Simulation summary

process Ti(O)H(g) + e⁻ → TiO(g) + H⁺(g) + 2e⁻ / CCSD(T)//ωB97X-D3(BJ) (remark: not checked against measurements; some of this molecule's thresholds have a large triples correction) / reaction threshold energy from thermochemistry at 0 K: 16.14 eV
amorphous HfO₂ surface with an OH density of 6.7 nm⁻², reaction O-H* + HfCp2Me2 → O-Hf(C5H5)2Me* + CH4 (HfCp2Me2 = bis(cyclopentadienyl)dimethylhafnium) at a full inhibitor layer of (dimethylamino)trimethylsilane (bound by SiMe3(NMe2) + H* → SiC3H9* + C2H7N; 2.5 per nm²), less one molecule per cell,, 1.19 nm² of surface per supercell / r2SCAN+rVV10 (remark: one patch of a glass that a learned potential made) / Bader charge on the reacting O atom in the transition state: -1.32 e / Bader charge on the reacting H atom in the transition state: 0.41 e / Bader charge on the reacting Hf atom in the transition state: 2.18 e / Bader charge on the reacting C atom in the transition state: -0.49 e
As in place of one Ni atom 3.8 Å below the Ni-terminated δ-Ni2Si(100) surface, axes b < a < c, As relaxes off the site / BEEF-vdW on rescaled rev-vdW-DF2 geometries (remark: the same calculation in rev-vdW-DF2 missed its lab check on pure metals; the clean slab may be magnetic; a host atom moved far off its site) / substitution energy ΔE_sub (As source: AsH₃ gas minus 3/2 H₂, Ni sink: bulk ferromagnetic Ni): 1.26 eV
Ru(0001) (clean) vs. a-SiO₂ (4.1 OH nm⁻²), initial uptake of (2,4-dimethylpentadienyl)(ethylcyclopentadienyl)ruthenium after the inhibitor acetylacetone (enol) (100 Pa; a full layer wherever it stays), p_precursor = 10 Pa / transition-state theory on r2SCAN+rVV10 (no better than guessing on published processes) (remark: this method missed its lab check on sticking probabilities; first steps on ideal surfaces, not a film's selectivity; one patch of a glass that a learned potential made; the limits are for a further step that takes 1 s or no time; the slab has a lower form; this approach missed its lab check on selectivity; uptake on Ru(0001) may be too high; uptake on SiO2 is rough) / lower bound on the uptake rate on Ru(0001) relative to that on SiO₂ at 150 °C, as log10: -12.1 / orders of magnitude by which uptake on Ru(0001) is faster than on SiO₂ at 150 °C, upper limit: -4.4
Si(001)-(2×1) with spectator H adatoms and a single C atom in the closest equivalent top-layer site without a direct bond to the reaction site, reaction Ge2H6(g) → GeH3* + GeH3* (dissociative adsorption) at the two atoms of one dimer (bare Si and bare Si), slab model with a 2.36 nm² lateral cell / r2SCAN+rVV10 / TS bond distance Ge-Si, shorter of the two bonds formed in the reaction: 2.73 Å / distance between Ge and Si at the transition state, the longer of two bonds the reaction forms: 3.04 Å / d(Ge–Ge) at the TS (bond cleaved): 2.54 Å / lower-bound estimate of the transition structure's imaginary frequency: 161 1/cm
Bi on Se's site in free-standing monolayer 2H-MoSe2 / rev-vdW-DF2 (remark: such values missed their lab check) / (+1/0) level relative to the valence band maximum: -0.17 eV / (+1/0) level's depth below the conduction band minimum: 1.67 eV / (+1/0) charge transition level relative to the vacuum level: -5.71 eV / (0/−1) level relative to the valence band maximum: 0.63 eV / (0/−1) level's depth below the conduction band minimum: 0.86 eV / (0/-1) charge transition level relative to the vacuum level: -4.90 eV
amorphous In-Ga-Zn oxide (In:Ga:Zn = 2:1:1), O atom (of a hydroxyl; neighbours Zn at 1.94 Å (which has 4 O), Zn at 2.10 Å (5 O), In at 2.21 Å (5 O); H at 1.060 Å; 1.06 Å from the defect) at interstitial H (charge -1; as a hydroxyl; nearest metals Zn at 2.1 Å, Zn at 2.3 Å, Ga at 2.3 Å, In at 2.7 Å and In at 3.0 Å) / r2SCAN (remark: not checked against measurements; a learned potential made the glass; it may ionize in a larger cell; metals trap two of the electrons, and in HSE06 such forms are almost never as stable as charge +1; without the cell's charged background, about 0.2 eV higher per unit of positive charge; with the core hole its sign may differ) / initial-state O 1s core-level shift (CLS) from the mean O binding energy in the defect-free film: -0.09 eV / initial-state contribution to the O 1s binding energy shift, referenced to the same atom with no defect present: 0.14 eV
diamond (100) surface, initially bare with (2×1) symmetric dimers, with 7.9 × 10¹⁴ O atoms/cm² adsorbed, periodic surface cell, 1.01 nm² in area / r2SCAN+rVV10 (remark: a rebuilt layer, which a real surface needn't reach; r2SCAN+rVV10's magnetism here may be an artefact; this method missed its lab check on level shifts) / vacuum level shift relative to the unmodified surface, referenced to the electrostatic potential deep in the slab: 1.25 eV
an adlayer of C2H5 on Pt(111), 1.29 nm² cell / r2SCAN+rVV10//rev-vdW-DF2 / average formation energy per adsorbate at a coverage of 0.8 nm⁻², relative to gas-phase CH₄ and H₂: 0.66 eV / average formation energy per adsorbate at a coverage of 3.1 nm⁻², relative to gas-phase CH₄ and H₂: 0.70 eV / average formation energy per adsorbate at a coverage of 3.9 nm⁻², relative to gas-phase CH₄ and H₂: 0.72 eV / average formation energy per adsorbate at a coverage of 4.7 nm⁻², relative to gas-phase CH₄ and H₂: 0.74 eV / average formation energy per adsorbate at a coverage of 5.4 nm⁻², relative to gas-phase CH₄ and H₂: 0.79 eV / average formation energy per adsorbate at a coverage of 6.2 nm⁻², relative to gas-phase CH₄ and H₂: 0.92 eV
amorphous In-Zn mixed oxide with a molar In-to-Zn ratio of 1:2, In atom (bonded to 5 O; 3.83 Å from the defect) at an O vacancy holding one H (charge -1; as H on metal; the missing O was bonded to 1 In and 2 Zn; nearest metals Zn at 1.8 Å, Zn at 2.0 Å, In at 2.2 Å, In at 3.2 Å and Zn at 3.3 Å) / HSE06 on r2SCAN geometries (remark: such values missed their lab check, which had only other elements; a learned potential made the glass; it may ionize in a larger cell; metals trap two of the electrons, and in HSE06 such forms are almost never as stable as charge +1) / ¹¹⁵In NQCC (C_Q): 191 MHz
aluminum (space group No. 225), unsupported nanowire of diameter 0.87 nm with its axis along [100], made, 15 atoms per unit cell, T = 300 K, transport along the wire axis / RPBE on rescaled r2SCAN geometries (remark: not checked against measurements) / G_ball: 7.74 G₀ / G_ballistic/A: 0.968 ×10¹⁵ S/m² / ballistic conductance per unit area relative to bulk: 0.634 / ratio of electrical conductivity to that of the bulk for a common constant relaxation time: 0.418
Cu₂O(100) with bridging OH at an areal density of 5.6/nm², standing in for copper's native oxide, reaction Ru(EtCp)2 → C14H17Ru* + H* (by C-H scission, and then H2O leaves to the gas; Ru(EtCp)2 = bis(ethylcyclopentadienyl)ruthenium) at a full inhibitor layer of aniline (bound by aniline + OH* → C6H6N* + H2O; 4.2 per nm²), less one molecule per cell,, at a gas pressure of 10 Pa, in a 1.43 nm² simulation cell / transition-state theory on HSE06-D3(BJ)//r2SCAN+rVV10 (remark: not checked against measurements; an unconfirmed saddle; with estimated vibrations) / kB T² d ln k/dT for the reaction from the adsorbed state at 250 °C: 1.31 eV / log10(k/s⁻¹) from the adsorbed state at 250 °C: -0.2 / log10 of the back-reaction rate constant in s⁻¹ at 250 °C: 10.2 / log10 of the reaction probability per impingement at T = 250 °C: -15.3
silicon, substitutional Er atom, defect charge -1, Er in a relaxed off-site position, scattering by free carriers excluded / HSE06 (partly with r2SCAN force constants) + T-matrix and Boltzmann transport (remark: the same calculation in r2SCAN missed its lab check on dopants that give free carriers; rough, as it's largely extrapolated to long waves; from a small supercell, whose images affect the defect strongly; rough, as an atom is too loosely held to be harmonic) / phonon thermal conductivity at 300 K and a defect density of 1 × 10²¹ cm⁻³: 9.01 W/m·K
CHCHC adsorbed on Si-terminated ZrSi2(021) (axes c < a < b) / rev-vdW-DF2 / net atoms-in-molecules (AIM) charge of the adsorbate: -2.17 e / work function change upon adsorption at one adsorbate per 0.92 nm²: -0.31 eV / highest harmonic vibrational frequency of the adsorbate: 3006 1/cm
calcium–bromine neutral-atom pair in isolation, lowest state identified, atoms colliding head-on, vs. initial relative kinetic energy / scalar-relativistic PBE0 (remark: not checked against measurements) / minimum interatomic separation R_min in a collision at 1000 eV: 0.540 Å / minimum interatomic separation R_min in a collision at 3000 eV: 0.3711 Å
gas-phase dissociative ionization e⁻ + RuMe2 → RuMe⁺ + CH3 + 2 e⁻ / ωB97M-V//ωB97X-D3(BJ) (remark: not checked against measurements; a ground state's spin is unsure) / reaction threshold energy from thermochemistry at 0 K: 9.81 eV